DFT results

When 3C-SiC (F-43m) is calculated with non-SCC DFTB (tight binding), the energy relative to the P3m1 phase is -101.5 meV atom⁻¹.
We ran DFT-r2SCAN on ordered CdSe0.5Te0.5 (P-4m2) and found that its energy relative to the P3m1 phase is -4.53 meV atom⁻¹.